First-principles data

| Formula | Symmetry | System | Functional | Remark | E<sub>form</sub> [eV] |
|---|---|---|---|---|---|
| LiNbO3-type lithium tantalate | - | neutral interstitial Li, 40-atom cell, from the pure elements | MACE-MPA-0 (machine-learned potential) | - | -0.49 |
| CaCo<sub>2</sub>P<sub>2</sub> | I4/mmm | neutral P on the Co site, 25-atom cell, from the pure elements | r2SCAN meta-GGA | - | 3.29 |
| Si<sub>3</sub>Ge<sub>2</sub>Sn | Imm2 | neutral Ge vacancy (next to 4 Si), 30-atom cell, from the pure elements | DFT (PBE) | doubtful: it includes the strain energy of another functional's geometry | 0.73 |
| Mo<sub>2</sub>S<sub>2</sub>SeTe | P3m1 | neutral Se vacancy, 24-atom cell, from the pure elements | SevenNet-l3i5+D3(BJ) (machine-learned potential) | - | 2.44 |